First-principles data

DFT (PBE) gives the (100) face of ordered Hf$_{0.5}$Zr$_{0.5}$Si (No. 11) (slab thickness = 5.3 Å) a mean distance to the nearest neighbour of 2.646 Å, a distance between the film's outermost nuclei of 3.870 Å and a shortest distance between two atoms of 2.624 Å.

DFT (PBEsol) predicts that the (010) surface of NbWMo (Fmm2) (9.0 Å film) has a mean distance to the nearest neighbour of 2.700 Å, a distance between the film's outermost nuclei of 6.805 Å and a shortest distance between two atoms of 2.668 Å.